1. Fe8Ni (R-3): r2SCAN meta-GGA formation energy 0.0 eV/atom
2. pyroxene-type GaBiO₃: HSE06+D3 volume 14 Å³/atom
3. MgCa₃O₄ (Cmmm), Oᵢ defect: r2SCAN, against HSE06's band edges defect's donor level, below the conduction-band bottom 5.47 eV, defect's acceptor level, above the valence-band top 3.11 eV, defect's deepest level, from the nearer band edge 2.50 eV
4. CoMn₈ (I4/mmm): r2SCAN meta-GGA largest atomic moment 3.77 μB, magnetisation 0.00 T, size of the spin polarisation at Fermi level 0.00 %
5. Li3Sr2Ge5 (Ibam), (021) surface: r2SCAN meta-GGA surface energy 0.7 J/m2
6. PtRu₂ (P6₃/mmc): r2SCAN+rVV10 volume 14 Å³/atom
7. Li6Co5(P2O7)4 (P-1): r2SCAN+U bulk modulus 91 GPa
8. ReCrSrO₆ (P312): r2SCAN meta-GGA density 5.78 g/cm³, energy above competing phases 41 meV/atom, cohesive energy 5.67 eV/atom